amorphous InGaZnO4, O atom (bonded to 2 In and 1 Zn; 3.92 Å from the defect) at interstitial H (charge +1; as a hydroxyl; nearest metals In at 2.5 Å, In at 2.7 Å, Ga at 2.7 Å, Ga at 2.9 Å and In at 3.1 Å); r2SCAN (remark: such values missed their lab check; a learned potential made the glass); ¹⁷O quadrupole coupling C_Q (eQV_zz/h): 5.62 MHz; quadrupolar asymmetry parameter η_Q: 0.45